DFT results

According to DD-RSH-CAM, Gd on Pb's site in PbZrO3 (Pbam) (on the 4h site with 8 O neighbours at a mean 2.73 Å) (remark: this charge state isn't settled) has a minimum Gd–O interatomic distance in charge state +1 of 2.38 Å, a distance of the Gd atom from the lattice site, charge +1 of 0.02 Å, a minimum Gd–O interatomic distance in charge state -1 of 2.29 Å and a distance of the Gd atom from the lattice site, charge -1 of 0.15 Å.
According to r²SCAN on r²SCAN+rVV10 geometries, a C atom (in C5H7O2; bonded to 3 H and C; one of 2 alike) of reacted acetylacetone (enol) (split into C5H7O2 (on La) and H (on O)) on hydroxylated hexagonal La2O3(0001), with 10.0 OH per nm² (coverage 0.83 per nm²) (remark: one of several forms of this termination; the surface is metastable, as it has a lower form; other products may be lower; a little less sure, as it converged slowly) has a C Bader charge (core-hole state, incl. hole charge) of -1.14 e and a number of electrons gained by the adsorbate on core-hole formation from Bader analysis, which overestimates the charge transfer of 0.11.